Calculated properties

Calculations on the first transition state in the aqueous cleavage of the Si-Si bond of Si(OH)3-SiH2CH3 (a cluster model of carbon-doped silicon) by F⁻ (3 further explicit waters, etchant at 1 mol/L, associative path; at this point: Si-F forms) with ωB97M-V/SMD//B3LYP-D4 yield a WBI(Si–Si_leaving) of 0.87, a partial charge on the central Si from IAO population analysis of 1.53 e, an IAO atomic charge on the departing Si atom of 0.50 e and a WBI of the forming Si–F bond of 0.24. Calculations on the second intermediate in the aqueous cleavage of the Si-Si bond of SiF3-Si(SiH3)2GeH3 (a cluster model of SiGe) by F⁻ (3 further explicit waters, etchant at 1 mol/L, associative path; at this point: adduct) with ωB97M-V/SMD//B3LYP-D4 yield a WBI(Si–Si_leaving) of 0.74, a partial charge on the central Si from IAO population analysis of 1.75 e, an IAO atomic charge on the departing Si atom of -0.25 e and a Wiberg bond index of the newly formed Si–O bond of 0.35. With ωB97M-V/SMD//B3LYP-D4, we obtain for the second transition state in the aqueous oxidation of the Si-Si bond of SiHF2-SiH3 (a cluster model of silicon) by peracetic acid with HF (3 further explicit waters, etchant at 1 mol/L, its parts already together, multistep oxidation; at this point: Si-O forms, Si-Si breaks, O-O breaks and H transfer) a WBI(Si–Si_leaving) of 0.73, a partial charge on the central Si from IAO population analysis of 1.40 e and an IAO atomic charge on the departing Si atom of 0.33 e. With ωB97M-V/SMD//B3LYP-D4, we obtain for the first transition state in the aqueous cleavage of the Si-Si bond of SiH2-SiH2 in the ring SiH2(SiH2)4 (a cluster model of amorphous silicon) by water (3 further explicit waters, in pure water, direct path with no adduct; at this point: Si-O forms, Si-Si breaks and 2 H transfers) a WBI(Si–Si_leaving) of 0.36, a partial charge on the central Si from IAO population analysis of 0.70 e, an IAO atomic charge on the departing Si atom of -0.24 e and a WBI of the forming Si–O bond of 0.55. Calculations on the second transition state in the aqueous cleavage of the Si-Si bond of SiH(SiH3)F-SiH3 (a cluster model of silicon) by water (helped by NH3) (3 further explicit waters, etchant at 1 mol/L, associative path; at this point: Si-Si breaks and H transfer) with ωB97M-V/SMD//B3LYP-D4 yield a WBI(Si–Si_leaving) of 0.09, a partial charge on the central Si from IAO population analysis of 1.25 e and an IAO atomic charge on the departing Si atom of -0.27 e. With ωB97M-V/SMD//B3LYP-D4, we obtain for the transition state in the aqueous cleavage of the Si-Si bond of SiH(SiH3)2-SiH3 (a cluster model of silicon) by water (2 further explicit waters, in pure water, direct path with no adduct; at this point: Si-O forms, Si-Si breaks and H transfer) a WBI(Si–Si_leaving) of 0.26, a partial charge on the central Si from IAO population analysis of 0.58 e, an IAO atomic charge on the departing Si atom of -0.18 e and a WBI of the forming Si–O bond of 0.64. Calculations on the first transition state in the aqueous cleavage of the Si-Si bond of SiH2(OH)-SiH3 (a cluster model of silicon) by HF with H3O⁺ (3 further explicit waters, etchant at 1 mol/L, its parts already together, associative path; at this point: Si-F forms and 3 H transfers) with ωB97M-V/SMD//B3LYP-D4 yield a WBI(Si–Si_leaving) of 0.97, a partial charge on the central Si from IAO population analysis of 0.84 e, an IAO atomic charge on the departing Si atom of 0.36 e and a WBI of the forming Si–F bond of 0.20.